DFT results

Calculations on the (001) face of TiTa5C3 in No. 12 (outermost layer a half-occupied layer of C, subsurface Ta, Ta2C and Ta and, on the other side, outermost layer a half-occupied layer of C, subsurface Ti) with r2SCAN meta-GGA yield an averaged surface energy E_surf of 2.94 J/m2 and an average isotropic surface stress (positive = tensile) of 1.8 N/m.
Calculations on the (110) face of GdAl2 in No. 227 (outermost layer GdAl, subsurface Al and, on the other side, outermost layer Al, subsurface GdAl) with r2SCAN meta-GGA yield an averaged surface energy E_surf of 1.45 J/m2 and an average isotropic surface stress (positive = tensile) of 0.8 N/m.
With r2SCAN meta-GGA, we obtain for the (101) face of CaAuSn in No. 44 (outermost layer a half-occupied layer of Ca, subsurface Ca and 2 Sn and, on the other side, outermost layer a half-occupied layer of Ca, subsurface 2 Au) an averaged surface energy E_surf of 0.99 J/m2 and an average isotropic surface stress (positive = tensile) of -0.5 N/m.
Calculations on the (10-11) face of Ba2SrO3 in No. 164 (outermost layer a half-occupied layer of Ba, subsurface O and Ba and, on the other side, outermost layer a half-occupied layer of Ba, subsurface O and Sr) with r2SCAN meta-GGA yield an averaged surface energy E_surf of 0.61 J/m2 and an average isotropic surface stress (positive = tensile) of 1.0 N/m.